Simulation summary

- CuSrAsH in P4/nmm: r2SCAN+rVV10 reflectance difference between polarizations at 1064 nm 36 points